SCAN run on IrAg2CuAl4 in P3m1, trigonal (remark: doubtful: it includes the strain energy of another functional's geometry) finished: formation energy = -0.38 eV/atom
r²SCAN run on CoNi2Sb8 in P-1 finished: density of states within about 0.4 eV of the Fermi level = 0.450 states/eV per atom, shear modulus (Hill average) = 33.48 GPa, Young's modulus (Hill average) = 88.37 GPa, Poisson's ratio (Hill average) = 0.320, longitudinal speed of sound in a polycrystal = 4.029 km/s, transverse speed of sound in a polycrystal = 2.075 km/s
r2SCAN-L run on Sc3Ni2Zn in P4/mmm, tetragonal finished: density of states within about 0.2 eV of the Fermi level = 0.675 states/eV per atom
GGA-PBEsol run on SrCd4Ge3 in P4/mmm, tetragonal finished: lowest optical phonon at the zone centre (negative if imaginary) = 22.85 cm⁻¹
GGA-PBEsol run on Sn3HfS3Se5 in P3m1, trigonal, +2% biaxial strain in the (0001) plane finished: median energy of the optical transitions = 3.938 eV
LDA+U run on Cs3CrO8 in I-42m finished: largest spin moment on one atom = 1.230 μB
r²SCAN run on Cd2BiPO6 in Cmc21, orthorhombic (remark: doubtful) finished: hole mass (harmonic mean over directions) = 4.031 m_e
GFN1-xTB (tight binding) run on TaNbW6S12Se4 in Imm2, orthorhombic finished: density of states within about 0.4 eV of the Fermi level = 0.378 states/eV per atom
BEEF-vdW run on Ir2Co5Ni3 in P3m1, trigonal (remark: doubtful: it includes the strain energy of another functional's geometry) finished: formation energy = 0.06 eV/atom
HISS run on FeNi2Ga in P4/mmm, tetragonal finished: net magnetic moment = 0.99 μB/atom; vs measured: FeNi2Ga (orthorhombic martensite): saturation moment per atom = 0.792 μB (5 K)
r²SCAN run on Mo3Rh in Pm-3n, cubic, +0.75% biaxial strain in the (110) plane finished: volume = 15.4 Å³/atom
r²SCAN run on KBa2O6Cl in R-3m, rhombohedral (remark: doubtful: two programs disagree under PBEsol) finished: hole mass (harmonic mean over directions) = 2.673 m_e